DFT results

* amorphous indium gallium zinc oxide with an atomic ratio of In:Ga:Zn = 5:1:6, Zn atom (with a share of the trapped electrons; neighbours O at 1.90, 1.94 and 2.04 Å; nearest metal In at 2.53 Å; 2.26 Å from the defect) at interstitial H (charge -1; as a hydroxyl; nearest metals Zn at 2.3 Å, Zn at 2.4 Å, Zn at 2.5 Å, In at 2.5 Å and Zn at 2.8 Å): r2SCAN (remark: a learned potential made the glass; it may ionize in a larger cell; metals trap two of the electrons, and in HSE06 such forms are almost never as stable as charge +1) increase in s-electron count within the atomic sphere relative to the same atom without the defect 0.06
* amorphous indium gallium zinc oxide with an atomic ratio of In:Ga:Zn = 10:1:1, In atom (with a share of the trapped electrons; neighbours O at 2.05, 2.21, 2.36 and 2.43 Å; nearest metal Ga at 2.70 Å; 1.79 Å from the defect) at an O vacancy holding one H (charge -1; as H on metal; the missing O was bonded to 3 In and 1 Ga; nearest metals In at 1.8 Å, Ga at 1.9 Å, In at 2.4 Å, In at 2.8 Å and In at 3.4 Å): r2SCAN (remark: a learned potential made the glass; it may ionize in a larger cell; metals trap two of the electrons, and in HSE06 such forms are almost never as stable as charge +1) increase in s-electron count within the atomic sphere relative to the same atom without the defect 0.10